Calculated properties

SOGGA gives MgSnZn3O5 (space group Imm2) a V/N of 13.0 Å³ per atom.

PET-OMat-S (machine-learned potential) gives CsKNa2S2 (space group P4mm) a V/N of 29.2 Å³ per atom.

PET-OMat-S (machine-learned potential) predicts that Sr2Ca2Zn2Bi3As (space group Cm) has a modulus of rigidity (Hill average) of 22.26 GPa, a Hill-averaged Young's modulus of 55.05 GPa, a maximum phonon frequency at Γ (simulation cell) of 221.1 1/cm, a ΔH_mix relative to SrCaZnAs2 (Cmc21) and SrCaZnBi2 (Cmc21) of 9.872 meV per atom, a Poisson's ratio (Hill) of 0.237 and a longitudinal acoustic velocity (polycrystalline average) of 3.292 km/s.

rVV10 predicts that sulphur (S) (space group P3221) (remark: doubtful: it relaxed to a cell whose proportions differ from the given one's by over 8%) has a computed band gap Eg of 1.71 eV. Experimentally, S (orthorhombic, Fddd) has a band gap of 2.6 eV.

HSEsol predicts that PtPdAgIn (space group Pmmm) has a lowest zone-center optical phonon frequency (negative if imaginary) of 100.0 1/cm.

PET-OMat-S (machine-learned potential) gives Cd2Zn3Se3Te2 (space group R3m) (biaxial ε∥ = -1%, (11-20) plane) (remark: without LO-TO splitting) a highest optical phonon frequency at Γ of 221 1/cm.

LDA gives CaYAgTe3 (space group Cmcm) a hole conductivity effective mass (directional harmonic mean) of 0.355 m_e.

r²SCAN predicts that SbRuF6 (space group R-3) has a heat of formation of -2.06 eV/atom.

r²SCAN predicts that Mo2WTiSi4 (space group Pmm2) has a mean density of states in a window of roughly ±0.2 eV centred on EF of 0.449 states/eV per atom.

r²SCAN predicts that Pb3CdSnS5 (space group R3m) (uniaxial strain ε = -0.5% along [0001]) has a V/N of 24.8 Å³ per atom.

MACE-MPA-0 (machine-learned potential) predicts that V4Rh (space group C2/m) has a modulus of rigidity (Hill average) of 71.16 GPa, a Hill-averaged Young's modulus of 191.6 GPa, a Poisson's ratio (Hill) of 0.346, a longitudinal acoustic velocity (polycrystalline average) of 6.363 km/s, a polycrystalline transverse sound velocity of 3.087 km/s and a Debye temperature from elastic constants of 432.2 K.

r2SCAN+SOC predicts that LaZn2Sb (space group P4/mmm) has a mean density of states in a window of roughly ±0.2 eV centred on EF of 0.430 states/eV per atom and an average vF of 6.136 10⁵ m/s.